First-principles data

Q: What does transition-state theory on r²SCAN+rVV10 give for the reaction Ti(NMe2)4 → Ti(NMe2)3* + NMe2* (Ti(NMe2)4 = tetrakis(dimethylamido)titanium) at a full inhibitor layer of butanethiol (bound by BuSH → C4H9S* + ½ H2; 5.7 per nm²), less one molecule per cell, on bare Ru(0001) slab (1.57 nm² cell, gas at 10 Pa) (remark: not checked against measurements; from a constrained structure, not a true saddle; with estimated vibrations)?
A: The log10 of the prefactor of the reaction from the adsorbed state in s⁻¹ (250 °C) is 8.1 and the log10 of the rate constant of the reaction from the adsorbed state in s⁻¹ (250 °C) is -40.0.

Q: What does transition-state theory on r²SCAN+rVV10 give for the reaction Mo(CO)3(cht·H)* + H2 → Mo(CO)2(cht·H)(H2)* + CO on amorphous SiO2 with 4.1 OH per nm², carrying the product of O-H* + Mo(cht)(CO)3 → O-Mo(CO)3(cht·H)* (1.45 nm² cell, gas at 10 Pa) (remark: not checked against measurements; from a constrained structure, not a true saddle; one patch of a glass that a learned potential made; the slab has a lower form; with estimated vibrations)?
A: The log10 of the prefactor of the reaction from the adsorbed state in s⁻¹ (250 °C) is 10.5 and the log10 of the rate constant of the reaction from the adsorbed state in s⁻¹ (250 °C) is -1.9.

Q: What does transition-state theory on r²SCAN+rVV10 give for the reaction [C2H3O2]* + Hf(NO3)4 → NO3* + [C2H3O2]Hf(NO3)3* at a full inhibitor layer of acetic acid (bound by AcOH → C2H3O2* + ½ H2; 7.4 per nm²) on bare W(110) slab (1.48 nm² cell, gas at 10 Pa) (remark: not checked against measurements; from a constrained structure, not a true saddle; the adsorbed precursor is ionized, so this holds only at about one per cell; with estimated vibrations)?
A: The log10 of the prefactor of the reaction from the adsorbed state in s⁻¹ (250 °C) is 11.2 and the log10 of the rate constant of the reaction from the adsorbed state in s⁻¹ (250 °C) is -28.8.

Q: What does transition-state theory on r²SCAN+rVV10 give for the reaction [C2H2N3]* + Hf(NMe2)4 → NMe2* + [C2H2N3]Hf(NMe2)3 (Hf(NMe2)4 = tetrakis(dimethylamido)hafnium) at a full inhibitor layer of 1,2,4-triazole (bound by triazole + NH2* → C2H2N3* + NH3; 3.4 per nm²) on NH2/NH-terminated amorphous Si3N4 (4.3 NH2/nm², 4.3 NH/nm²) (1.16 nm² cell, gas at 10 Pa) (remark: not checked against measurements; its edge-sharing tetrahedra may be unusually reactive; one patch of a glass that a learned potential made; the slab has a lower form; with estimated vibrations)?
A: The log10 of the prefactor of the reaction from the adsorbed state in s⁻¹ (250 °C) is 13.1 and the log10 of the rate constant of the reaction from the adsorbed state in s⁻¹ (250 °C) is -4.1.

Task: estimate the transition-state theory on r²SCAN+rVV10 result for the reaction nPrCOOH → C4H7O2* + H* (by O-H scission; nPrCOOH = butanoic acid) on amorphous Al2O3 with 7.2 OH per nm² (1.11 nm² cell, gas at 10 Pa) (remark: this method missed its lab check on sticking probabilities; one patch of a glass that a learned potential made; the slab has a lower form; with estimated vibrations).
Answer: log10 of the prefactor of the reaction from the adsorbed state in s⁻¹ (250 °C) 13.1 and log10 of the rate constant of the reaction from the adsorbed state in s⁻¹ (250 °C) 10.6